InN (space group F-43m), (110) surface, 3.6 Å film by revTPSS -> electron affinity 4.22 eV [lab value: InN (P63mc): electron affinity 5.8 eV (approximate)]
B2O3 (space group R-3c), sheet, 4 layers by rev-vdW-DF2 -> electron affinity 2.64 eV
ZrO2 (space group Pca21), (100) surface, 5.3 Å film by r2SCAN0 -> electron affinity 2.69 eV [lab value: ZrO2 (phase not stated): electron affinity 2.07 eV]
(010) orthorhombic hafnium silicate surface (space group Cmmm, #65), 13.1 Å film by HSE06@PBE -> electron affinity 4.90 eV